First-principles data

With DFT (r2SCAN), we obtain for O7SbScY2 in Imma, No. 74 an electron effective mass of 0.59 electron masses.